1. In$_4$Al$_3$P$_3$As$_4$ (space group R3m, no. 160): PBE+D3 (remark: doubtful: it includes the strain energy of another functional's geometry) formation energy from the elements -0.35 eV/atom
2. Ti2NiSi3 (space group C222): PET-OMat-S (machine-learned potential) (remark: without LO-TO splitting) highest Γ-point phonon frequency 402 1/cm
3. YScIn$_2$N$_4$ (space group P2/m, no. 10): MACE-MPA-0 (machine-learned potential) G$_H$ 79.99 GPa, Hill Young's modulus E$_H$ 202.0 GPa, Poisson's ratio from the Hill-averaged bulk and shear moduli 0.263, polycrystalline P-wave velocity 6.110 km s⁻¹, S-wave velocity of the polycrystalline material 3.466 km s⁻¹, Debye temperature from elastic constants 487.0 K
4. LaFe3Sn2 (space group P6/mmm), +1.6% biaxial strain in the (0001) plane: WC near-Fermi-level density of states (DOS, window half-width ≈ 0.2 eV) 0.892 states/eV per atom, spin polarization near E$_F$ -17.06 %, maximum local spin moment 2.340 μ_B, ΔE vs. the undeformed cell 6.044 meV/atom, avg. in-plane stress (+ = tension) 2.976 GPa